First-principles data

Sr3Mg3In2Ga [P-62m] by r²SCAN+SOC (remark: doubtful) → DOS near EF (about ±0.2 eV) 0.579 states/eV per atom
In2GaP2As [I4mm] by r2SCAN meta-GGA → DOS near EF (about ±0.2 eV) 0.499 states/eV per atom
InAuSb [F-43m], keeping the InNiSb lattice by GGA-PBEsol → DOS near EF (about ±0.2 eV) 0.528 states/eV per atom, mean magnitude of the group velocity on the Fermi surface 7.812 10⁵ m/s
HfPdAg [I4mm], uniaxial strain ∥ [110]: +0.5% by vdW-DF2 → DOS near EF (about ±0.2 eV) 0.461 states/eV per atom, mean magnitude of the group velocity on the Fermi surface 4.773 10⁵ m/s, strain energy 0.275 meV atom⁻¹, σ (uniaxial, tension positive) 0.875 GPa
CuO [Cmce], +0.5% uniaxial strain along [100] by r2SCAN meta-GGA → DOS near EF (about ±0.2 eV) 0.605 states/eV per atom, strain energy 0.246 meV atom⁻¹, σ (uniaxial, tension positive) 1.255 GPa
gray As [R-3m], +3% uniaxial strain along [11-20] by MS-B86bl (remark: doubtful: the k-mesh, or the interpolation on it, may be too coarse) → DOS near EF (about ±0.2 eV) 0.089 states/eV per atom
Ti4NbGa3 [I4/mmm] by GGA-PBEsol → DOS near EF (about ±0.2 eV) 0.477 states/eV per atom
L21 MnCu2Sb by GGA-PBEsol → DOS near EF (about ±0.2 eV) 0.469 states/eV per atom, mean magnitude of the group velocity on the Fermi surface 4.452 10⁵ m/s, spin polarisation near the Fermi level -39.19 %, maximum local spin moment 3.567 μB